diamond cubic Si (Fd-3m), interstitial Zn, neutral by HSE06 (partly with r²SCAN force constants) + T-matrix and Boltzmann transport (remark: the same calculation in r2SCAN missed its lab check; from a small supercell, whose images affect the defect strongly) => threshold defect concentration (lowering the lattice thermal conductivity at 300 K by 10%) 3.5e+18 cm⁻³, threshold defect concentration (lowering the lattice thermal conductivity at 300 K by 50%) 7.8e+19 cm⁻³
Ce-doped tetragonal ZrO₂ (P42/nmc) with 6.25% of the cation sites substituted, in-plane cell vectors of the polar phase's (111) plane scaled by +2% biaxial strain, own orientation of lowest energy, one special quasi-random Zr₃₀Ce₂O₆₄ cell by GGA-PBEsol (remark: not checked against measurements; the tetragonal cell is distorted, and is tetragonal only on average) => mean optical permittivity 5.65